Simulation summary

wurtzite AlN (P63mc), Mg on Al's site next to a vacancy of Al, net spin 2 μB at charge +2 and 1 μB at charge +1, in a metastable form at charge +1 by DFT-HSE06 (remark: the same atoms are lower as another defect; one charge is never the lowest (negative U); such energies were too low in their lab check) -> vertical emission energy for radiative electron capture at charge state +2 4.00 eV, vertical hole photoionization energy of the defect in charge state +2 1.59 eV